First-principles data

Ga₂AlAs₃ (gallium aluminum arsenide) in Imm2, #44, (010)-oriented surface, film 12.1 angstroms in thickness / DFT (r2SCAN) / valence band maximum below the vacuum level: 5.40 eV